First-principles data

EtCpH adsorbed on α-cristobalite SiO2(101) with 4.9 single silanols per nm² (molecular adsorption, coverage 0.61 nm⁻²) was studied in rev-vdW-DF2//r²SCAN+rVV10 (remark: the same calculation in r2SCAN+rVV10 missed its lab check), where its adsorption energy (negative if bound) equals -0.66 eV.
NO/Ru(10-15) was studied in optB88-vdW//rev-vdW-DF2 (remark: the same calculation in rev-vdW-DF2 missed its lab check), where its adsorption energy E_ads (negative = bound) equals -3.13 eV and its formation energy referenced to gas-phase NH3, H2O and H2 equals 0.97 eV.